alpha-Ga2O3 in R-3c, interstitial Fe by r2SCAN meta-GGA (remark: this charge state isn't settled) → closest iron–oxygen distance, charge state +5 1.79 Å, closest iron–oxygen distance, charge state +2 2.05 Å
monoclinic ZrO2 in P21/c, interstitial Fe by HSE06 hybrid DFT → closest iron–oxygen distance, charge state +4 1.77 Å, closest iron–oxygen distance, charge state +3 1.81 Å, closest iron–oxygen distance, charge state +2 1.94 Å, closest iron–oxygen distance, charge state +1 1.99 Å, closest iron–oxygen distance, charge state 0 1.96 Å, closest iron–oxygen distance, charge state -1 1.94 Å